LAK on r²SCAN geometries run on zinc-blende SiC (3C, F-43m) with 3.12% Bi substitution on the Si sublattice (1.5×10²¹ dopants/cm³), periodic neutral impurities, r2SCAN lattice of the undoped host, spin-orbit coupling neglected (remark: not checked against measurements) finished: Fermi level relative to the conduction band minimum of the undoped host at the same electron concentration with a jellium background = 0.631 eV
ωB97M-V//ωB97X-D3(BJ) run on the gas-phase ion-pair formation e⁻ + CF3CF=CHF → CHF=CF⁻ + CF3⁺ + e⁻, parent molecule: (Z)-1,2,3,3,3-pentafluoropropene (remark: not checked against measurements) finished: thermochemical onset at 0 K = 11.61 eV
DFT-r2SCAN run on amorphous indium gallium zinc oxide with an atomic ratio of In:Ga:Zn = 2:1:1, In atom (bonded to 4 O and 1 H; to 5 O without the defect; 1.98 Å from the defect) at interstitial H (charge -1; as H on metal; nearest metals In at 1.9 Å, In at 2.0 Å, Ga at 3.2 Å, Ga at 3.3 Å and In at 3.3 Å) (remark: such values missed their lab check, which had only other elements; a learned potential made the glass; usually not the lowest form at this charge; the sign means little, as η is near 1) finished: ¹¹⁵In nuclear quadrupole coupling constant (C_Q) = 328 MHz, quadrupolar asymmetry parameter ηQ = 0.95
ωB97M-V//r²SCAN+rVV10 run on amorphous SiO2 after drying, with exposed, strained Si and a free OH coverage of 1.4 per nm², reaction GeCl4 → GeCl3* + Cl*, 1.45 nm² periodic slab model (remark: r2SCAN+rVV10 missed its lab check on barriers; one patch of a glass that a learned potential made; the slab has a lower form) finished: surface reaction barrier starting from the adsorbed state = 0.60 eV, ETS relative to the separated reactants = -0.03 eV